{"formula": "monoclinic TiMoRu₂P₂(100) surface", "sg": "P2₁/m", "xc": "PET-MAD, on structures that it relaxed and DFT didn't", "remark": "on (100), nearest to Ru and Ti", "energy of N2's fragments side by side by a learned potential, which relaxed the structures [eV]": -1.51}
{"formula": "tetragonal LaMn₂Si₂(001) surface", "sg": "I4/mmm", "xc": "PET-MAD, on structures that it relaxed and DFT didn't", "remark": "on the La side of (001), nearest to Mn and Si", "energy of N2's fragments side by side by a learned potential, which relaxed the structures [eV]": -1.79}